* 4H-GeC in P63mc: HSE computed smallest direct gap 4.242 eV
* RhPSe in P213: HSEsol+SOC computed smallest direct gap 2.182 eV
* tetragonal beryllium mercury sulfide (BeHg3S4) in #121: rVV10 computed smallest direct gap 0.240 eV
* orthorhombic In2AlBAs4 in #38, under 4 GPa: HSE computed smallest direct gap 0.329 eV
* rhombohedral CaAgSeCl in #166, biaxially strained by +3% in the (0001) plane: HSE06+D3 computed smallest direct gap 2.602 eV, energy relative to the unstrained cell 9.214 meV/atom, mean in-plane stress, positive in tension 1.816 GPa
* 10H-SiC in #156, +1% (10-10) biaxial strain, out-of-plane dimension fixed: HSE computed smallest direct gap 4.095 eV [experiment: unstrained SiC (3C, F-43m): smallest direct gap = 6.0 eV (298 K)]
* monoclinic gold aluminum gallium oxide (Au3AlGa2O6) in #12, lattice fixed to that of Ag3AlGa2O6: GW (G₀W₀@r2SCAN) computed smallest direct gap 1.611 eV
* MgPb3SnS5 in R3m: LDA (VWN) (remark: doubtful: the gap is so narrow that the bands may be crossed or inverted) computed smallest direct gap 0.276 eV